formula, symmetry, functional, longitudinal speed of sound in a polycrystal [km/s], transverse speed of sound in a polycrystal [km/s], elastic Debye temperature [K]
NiAg, R-3m, DFT-PBEsol, 4.681, 2.237, 313.4
Cd6Se3TeS2, P31m, HISS, 3.822, 1.815, 199.7
cubic PdIn2, Fm-3m, PET-OMAD-S (machine-learned potential), 3.539, 1.526, 184.8
cubic MgHfCuZn, F-43m, SevenNet-l3i5 (machine-learned potential), 4.343, 2.174, 284.2